DFT results

When monoclinic CsCuTiSeS2 (P21) is calculated with r2SCAN+rVV10, the bulk modulus is 22 GPa.